formula; case; method; remark; energy to release F to an interstitial site 6.3 Å into amorphous InGaZnO4, Fermi level at the CBM of amorphous InGaZnO4 [eV]
an O vacancy with added F near the interface of amorphous Al2O3 on amorphous InGaZnO4; 6.4 Å into the amorphous InGaZnO4 from interface 1; r2SCAN; "one site in one model; the defect moves or rebonds away from this site; a lower structure may be missing; includes a wider rearrangement of the stack; not checked against measurements"; 0.45